Simulation summary

DFT-PBE predicts that orthorhombic Mg₃Pd₂AuH₃ (Pmmm, no. 47) has a formation energy of -0.41 eV per atom. DFT-r2SCAN predicts that half-Heusler YPdSb has a mean linear thermal expansion at 300 K in the full quasi-harmonic approximation by r2SCAN of 11.5 10⁻⁶/K and a share of the other modes' expansion at 300 K that stiffening modes cancel, by r2SCAN of 0.0 %.